Computed values

r2SCAN+SOC run on Y2PtAg (space group P4/mmm), (110) facet, 5.0 Å thick film finished: surface energy per unit area = 1.0 J m-2